Task: estimate the r2SCAN+D4 result for triclinic (C6H8O2)(Cl2) (space group P-1).
Answer: formation energy -0.29 eV/atom

Task: estimate the DFT-r2SCAN result for rhombohedral EuCe2BaO6 (space group R3).
Answer: volume 17.1 Å³/atom

Q: What does DFT-r2SCAN give for monoclinic Fe6Na5Ge2As4 (space group Cm)?
A: The density is 4.42 g/cm³, the cohesive energy is 3.33 eV/atom and the states at Fermi level is 0.212 per eV per atom.

Task: estimate the DFT-r2SCAN result for orthorhombic FeMnSi (space group Pnma).
Answer: theoretical band gap 0.00 eV

Q: What does DFT-r2SCAN give for orthorhombic Mn5Th (space group Amm2) (remark: the magnetic order is undecided)?
A: The largest atomic moment is 3.65 μB, the magnetisation is 0.34 T, the size of the spin polarisation at Fermi level is 8 % and the lead of parallel spins over the best other order is -218 meV per magnetic atom.

Q: What does r2SCAN+D4 give for triclinic P2O2Br8 (space group P-1)?
A: The energy above competing phases is 29 meV/atom.

Task: estimate the r2SCAN with spin-orbit coupling result for Cs2InGaBr6 (space group Fm-3m).
Answer: band gap with spin-orbit coupling in r2SCAN 0.29 eV

Task: estimate the DFT-HSE06 result for LiScTi2O6 (space group Pmc21).
Answer: theoretical least direct gap 4.95 eV

Task: estimate the DFT-r2SCAN result for hexagonal V4KC2O3 (space group P6_3/mmc).
Answer: largest atomic moment 0.91 μB, magnetisation 0.00 T, size of the spin polarisation at Fermi level 0.0 % and lead of parallel spins over the best other order -42.4 meV per magnetic atom

Q: What does DFT-PBE give for orthorhombic NiZrSi (space group Pnma)?
A: The magnetic moment is 0.00 μB/atom.

Q: What does DFT-HSE06 give for cubic InLiRb2I6 (space group Fm-3m)?
A: The theoretical least direct gap is 1.29 eV.

Task: estimate the DFT-r2SCAN result for hexagonal MnSrO2 (space group P6_3mc).
Answer: formation energy -2.32 eV/atom

Task: estimate the DFT-r2SCAN result for tetragonal UCuNS (space group P4/nmm) (remark: the magnetic order is undecided).
Answer: largest atomic moment 1.57 μB, magnetisation 0.00 T, size of the spin polarisation at Fermi level 0.0 % and lead of parallel spins over the best other order -1 meV per magnetic atom

Q: What does r2SCAN+U give for orthorhombic CoHgO2 (space group Fdd2)?
A: The volume is 16.6 Å³/atom.

Task: estimate the DFT-PBE result for orthorhombic AgFe2O6As (space group Fdd2).
Answer: theoretical band gap 1.19 eV

Task: estimate the r2SCAN+U result for monoclinic CrFe3O6 (space group Pc).
Answer: density 5.22 g/cm³ and energy above competing phases 6 meV/atom